AlZnSbTe (Pmn2₁, no. 31), point defect Zr_{Al} | the study of a defect in HSE06 (with r2SCAN+rVV10's lattice and size correction) | EC − ED for Zr (HSE06): 1.12 eV | HSE06 acceptor ionisation energy of the defect, measured from the top of the valence band: 1.93 eV | HSE06 ionization energy of the deepest defect level, measured from the nearer band edge: 1.09 eV